DFT results

GGA-PBEsol predicts that Cd₃Hg₂S₄Te (#44) (+3% biaxial strain in the (100) plane, other dimensions held) (remark: without LO-TO splitting) has a highest phonon wavenumber at q = 0 (without LO–TO splitting) of 249 1/cm.